Computed values

Task: estimate the SCAN result for the Al2GaSb3(11-20) surface [#156] (t_film = 6.5 Å).
Answer: ionization potential 5.00 eV